Formula; Space group; Case; Functional; Remark; Result
oxygen-vacancy–fluorine complex near the interface of an amorphous HfO₂ film on amorphous In₂O₃; -; 0.6 Å from interface 1 on the amorphous In₂O₃ side; HISS; "one site in one model; a lower structure may be missing; not checked against measurements"; "binding energy (positive if bound) relative to a free F atom (Fermi level at the VBM of amorphous In2O3) 2.21 eV; binding energy (positive if bound) relative to a free F atom (Fermi level at mid-gap of amorphous In2O3) 3.69 eV"
the reaction RhO(MeCp)* → RhO* + (MeCp)* on Rh(111); -; -; harmonic transition-state theory on rev-vdW-DF2; "this method missed its lab check on barriers; close to its periodic image, so may depend on the cell's size; DFT didn't follow the whole path"; "log10 of the forward rate constant in s⁻¹ (200 °C) 5.0; log10 of the forward rate constant in s⁻¹ (300 °C) 6.1; log10 of the forward rate constant in s⁻¹ (400 °C) 7.0; log10 of the backward rate constant in s⁻¹ (300 °C, per site at unit coverages) 8.0"
gas-phase reaction GaMe2(tBu) → GaHMe2 + Me2C=CH2; -; -; ωB97M(2)//PBE0-D3(BJ); the same calculation in ωB97M-V missed its lab check; activation enthalpy at 298 K (one step) 150.7 kJ/mol
amorphous Si3N4 with 4.3 NH2 and 4.3 NH per nm²; -; "reaction N-H* + Mo(NtBu)2(NMe2)2 → N-Mo(NtBu)2(NMe2)* + HNMe2 (Mo(NtBu)2(NMe2)2 = bis(tert-butylimido)bis(dimethylamido)molybdenum) at a full inhibitor layer of butanal (bound by butanal → C4H8O*; 0.9 per nm²), 1.16 nm² cell, gas at 10 Pa"; transition-state theory on r2SCAN+rVV10; "not checked against measurements; its edge-sharing tetrahedra may be unusually reactive; one patch of a glass that a learned potential made; the slab has a lower form; with estimated vibrations"; "log10 of the reverse rate constant in s⁻¹ (250 °C) 8.3; log10 of the reaction probability per collision (250 °C) -4.9"
amorphous InGaZnO4; -; "Ga atom (bonded to 4 O; 3.32 Å from the defect) at an O vacancy (charge 0; the missing O was bonded to 1 In and 3 Zn; nearest metals Zn at 1.6 Å, Zn at 1.8 Å, In at 1.9 Å, Zn at 2.5 Å and Ga at 3.3 Å)"; LAK on r2SCAN geometries; "such values missed their lab check; a learned potential made the glass"; quadrupole coupling C_Q of ⁷¹Ga 9.5 MHz
reaction 26 NiSi(s) + Ni(dmap)2(g) → 27/2 Ni2Si(s) + 1/2 Si3N4(s) + SiO2(s) + 10 SiC(s) + 12 H2(g); -; dmap: 1-dimethylamino-2-propoxide; rev-vdW-DF2; this method missed its lab check, putting depositions too far uphill; "electronic reaction energy -7.46 eV; reaction free energy with each gas at 1 bar (200 °C) -16.00 eV; reaction free energy with each gas at 1 bar (300 °C) -17.25 eV; reaction free energy with each gas at 1 bar (400 °C) -18.50 eV"
Ni-decorated Σ19 (116)/[11̄0] STGB in BCC Mo; -; on Mo sites, solute coverage 1.63 atoms/nm²; r2SCAN + Landauer transport; "this method missed its lab check on pure metals' clean boundaries; may not be converged"; "specific resistance added to the clean boundary's -0.086 fΩ m²; specific resistance 0.765 fΩ m²; mean electron reflection probability 48.6 %; Landauer conductance per area 0.6348 ×10¹⁵ S/m²"
cleavage of the Si–Ge bond by aqueous HF₂⁻ in the Si(SiH₃)₂(OH)-GeH₃ cluster model of SiGe; -; associative pathway, 3 additional explicit waters, etchant concentration 1 mol/L; ωB97M-V/C-PCM//B3LYP-D4; this method missed its lab check; "Gibbs energy of the reactant complex relative to the separated reactants (25 °C) 25.2 kJ/mol; Gibbs energy of the first transition state relative to the separated reactants (Si-F forms and 2 H transfers, 25 °C) 47.3 kJ/mol; Gibbs energy of the first intermediate relative to the separated reactants (adduct, 25 °C) 34.5 kJ/mol; Gibbs energy of the second intermediate relative to the separated reactants (with the bond broken and a new group on the center, 25 °C) 41.0 kJ/mol; Gibbs energy of the product complex relative to the separated reactants (25 °C) -72.4 kJ/mol"
first intermediate in the aqueous cleavage of the Si-N bond of Si(NH2)2-NH in the ring Si(NH2)2NH(SiH2NH)2 (a cluster model of silicon nitride) by F⁻; -; "3 further explicit waters, etchant at 1 mol/L, associative path; at this point: adduct"; B3LYP-D4/C-PCM; -; "Si-N distance (bond to the leaving group) 1.756 Å; Si-F distance (new bond) 1.850 Å; angle between the new bond and the bond to the leaving group 87 degrees"
tetragonal (P42/nmc) ZrO₂ with Ce on 12.5% of the cation sites, the dopants occupying adjacent cation planes in turn, normal to the b axis of the polar phase; -; supercell of Zr₂₈Ce₄O₆₄, σij = 0 for all components; r2SCAN+rVV10; -; "mean Born effective charge of Ce 5.42 e; mean Born effective charge of Zr 5.51 e; mean Born effective charge of O -2.75 e"
SiMe2(NMe2)2 adsorbed on bare monoclinic HfO2(-111); -; 0.76 intact molecules per nm²; RPBE-D3//r2SCAN+rVV10; "not checked against measurements; at best metastable, as a reacted form is lower in r2SCAN+rVV10"; adsorption energy (negative if bound) -1.54 eV
ZnO (wurtzite), Mg content 16.7% of cation sites; -; (0001) film, -3% epitaxial strain, one Zn₄₀Mg₈O₄₈ SQS supercell; PBEsol; the same calculation in HSE06 missed its lab check; calculated band gap (counting any defect levels) 1.06 eV
dissociation of adsorbed C₂H₅ into adsorbed C₂H₄ and H on Mo/N-terminated β-Mo₂N(001); -; -; harmonic transition-state theory on r2SCAN+rVV10//rev-vdW-DF2; the same calculation in rev-vdW-DF2 missed its lab check on barriers; "log10 of the forward rate constant in s⁻¹ (200 °C) 8.5; log10 of the forward rate constant in s⁻¹ (300 °C) 9.2; log10 of the forward rate constant in s⁻¹ (400 °C) 9.8; log10 of the backward rate constant in s⁻¹ (300 °C, per site at unit coverages) 4.7"
glassy In₂O₃; -; "In atom (bonded to 5 O; 3.05 Å from the defect) at interstitial H (charge +1; as a hydroxyl; nearest metals In at 2.7 Å, In at 2.7 Å, In at 2.8 Å, In at 3.1 Å and In at 3.3 Å)"; HSE06 on r2SCAN geometries; "such values missed their lab check, which had only other elements; a learned potential made the glass; includes a lasting rearrangement of the glass"; quadrupole coupling C_Q of ¹¹⁵In -207 MHz
clean W(110) surface; -; "reaction HfCp(NMe2)3 → Hf(C5H5)(NMe2)2* + NMe2* (HfCp(NMe2)3 = (cyclopentadienyl)tris(dimethylamido)hafnium) at a full inhibitor layer of 1-hexyne (bound by BuCCH → C6H9* + ½ H2; 5.4 per nm²), less one molecule per cell,, A = 1.48 nm² per cell"; rev-vdW-DF2//r2SCAN+rVV10; "not checked against measurements; from a constrained structure, not a true saddle"; "transition-state energy (relative to the separated reactants) 5.71 eV; activation barrier (from the adsorbed state) 6.22 eV; shift of the transition-state energy by the inhibitor (inhibited less uninhibited surface, each at its best site) 8.09 eV"
the gas-phase addition WOCl4 + HCl → W(OH)Cl5; -; -; ωB97M-V//ωB97X-D3(BJ); not checked against measurements; "reaction enthalpy at 298 K 41.5 kJ/mol; Gibbs energy of reaction at 100 °C and 1 bar 90.8 kJ/mol; Gibbs energy of reaction at 200 °C and 1 bar 104.2 kJ/mol; Gibbs energy of reaction at 300 °C and 1 bar 117.4 kJ/mol; Gibbs energy of reaction at 400 °C and 1 bar 130.5 kJ/mol"
aqueous cleavage of the Si-N bond of SiF3-N(SiH3)2 (a cluster model of silicon nitride) by water (helped by NH4⁺); -; associative pathway, 3 additional explicit waters, etchant concentration 1 mol/L; LC-ωPBE-D3(BJ)/SMD//B3LYP-D4; this method missed its lab check; "Gibbs energy of the reactant complex relative to the separated reactants (25 °C) 32.2 kJ/mol; Gibbs energy of the first transition state relative to the separated reactants (Si-O forms, 25 °C) 41.3 kJ/mol; Gibbs energy of the first intermediate relative to the separated reactants (adduct, 25 °C) 12.8 kJ/mol; Gibbs energy of the second intermediate relative to the separated reactants (adduct, 25 °C) 12.5 kJ/mol; Gibbs energy of the third transition state relative to the separated reactants (H transfer, 25 °C) 35.4 kJ/mol; Gibbs energy of the third intermediate relative to the separated reactants (adduct, 25 °C) 13.4 kJ/mol"
surface reaction cyclo[CCHCHCHCH]* → CHCHCHCHC* over the N/Ti-terminated (100) plane of TiN; -; -; optB88-vdW//rev-vdW-DF2; not checked against measurements; reaction energy (each species adsorbed separately) 1.49 eV
diamond cubic Si; Fd-3m; Au on Si's site next to C on Si's site, net spin 1 μB at charge 0 and 2 μB at charge -1; HSE06; "the spin is unsure; from an extrapolated curve; such barriers missed their lab check, and real ones can be far lower"; classical capture barrier from the configuration-coordinate curves (hole capture at charge -1) 0.63 eV
unsupported ultrathin film of rutile-phase SnO₂ (P42/mnm) consisting of 6 cation planes parallel to (101); -; clean surface; r2SCAN+rVV10; not checked against measurements; "mean bond length of O bound to 2 cations (at the surface) 1.99 Å; mean Bader charge of O bound to 2 cations (at the surface) -1.20 e; mean bond length of O bound to 3 cations (at the surface) 2.13 Å; mean Bader charge of O bound to 3 cations (at the surface) -1.26 e"
isolated neutral Ti–Pd diatomic system; -; lowest-energy electronic solution found, interaction potential in units of the bare nucleus–nucleus Coulomb energy; scalar-relativistic r2SCAN; "not checked against measurements; r2SCAN's free Ti atom has a configuration that isn't the lowest in CCSD(T)"; "screening function (0.9 Å apart) 0.0113; screening function (1 Å apart) 0.00765; screening function (1.1 Å apart) 0.00516; screening function (1.2 Å apart) 0.00339; screening function (1.3 Å apart) 0.00214; screening function (1.4 Å apart) 0.00127"
wurtzite GaN co-doped with Mg (16.7% of cation sites) and Si (16.7% of cation sites); -; cell and ions relaxed to zero stress, single Ga₃₂Mg₈Si₈N₄₈ SQS cell; r²SCAN; the same calculation in r2SCAN+rVV10 missed its lab check; "optical permittivity perpendicular to c 5.01; optical permittivity along c 5.18"
reaction cyclo[CH(SiCl)CHCHCHCH]* → cyclo[CH(Si)CHCHCHCH]* + Cl* on Si-terminated C49-TiSi2(021) (axes a < c < b); -; -; rev-vdW-DF2; not checked against measurements; reaction energy (each species adsorbed separately) -0.35 eV
TiO₂ in the rutile structure with Ge occupying 1 of the Ti sites in 8 formula units; -; P1̄ film, (101) orientation, epitaxially clamped to IrO₂; PBEsol; not checked against measurements; "lowest zone-center optical phonon (24-atom cell, no LO-TO splitting) 63 cm-1; highest zone-center optical phonon (24-atom cell, no LO-TO splitting) 807 cm-1"